Computed values

formula & theory & result \\
\hline
Σ7(123) grain boundary in Ir with substitutional Cl at the tight site & r2SCAN (VASP, on a learned potential's structure, coarse mesh) & per-defect segregation energy -1.90 eV \\
Pb hopping along O-Si⁴⁺-O at a Si(110)/SiO2 interface, model D (around 28: Si-O-Si 158° and 135°) & PET-MAD (a learned potential) & defect formation energy relative to the atom in c-Si 3.34 eV; migration energy barrier 0 eV \\
O adsorbed on monolayer Ir on Cu(111) under +6% strain & PET-MAD (a learned potential) & adsorption energy ΔE_O at θ = 1/4 ML -3.48 eV; oxygen adsorption energy for the coverage step from 1/4 to 1/2 ML -2.66 eV; energy of adsorption of additional oxygen from 1/2 up to 1 monolayer coverage -0.855 eV; vertical vibrational frequency of oxygen at a coverage of 1/4 monolayer 563 cm^-1 \\
insertion of SiHF into the H$_3$C–SiH$_3$ bond & OrbMol (a learned potential, on PBE0 structures) & insertion TS energy relative to isolated reactants 72.06 kJ/mol; Δ$_r$E -181.13 kJ/mol; S–T splitting of the inserting fragment 179.26 kJ/mol \\